Simulation summary

PBE+D3(BJ) predicts that In3GaTeSe3 (P3m1) has a lattice constant a of 4.050 Å and a lattice constant c of 16.59 Å. DFT-PBE gives the (100) surface plane of RuO₂ (P4₂/mnm) (d_slab = 8.9 Å) (remark: doubtful: it includes the strain energy of another functional's geometry) a surface energy of 1.37 J/m².